Computed values

Rb2PbGeBr6 [P21] by DFT-HSE06 => calculated energy gap 3.21 eV
BaAl4 [I4/mmm] by DFT-r2SCAN => ω_max(Γ) without LO-TO splitting 333 1/cm, lowest optical phonon frequency 76 1/cm, frequency ω for in-phase motion of barium and its periodic copies 88 1/cm
ordered HfSe0.4S2.6 [P21/m] by HSE06+D3 => volume per atom 19.8 Å3/atom
Tl3Cu2Se3 [P4mm] by isotropic Eliashberg theory in PBEsol => superconducting critical temperature T_c from the isotropic Eliashberg equations 0.0 K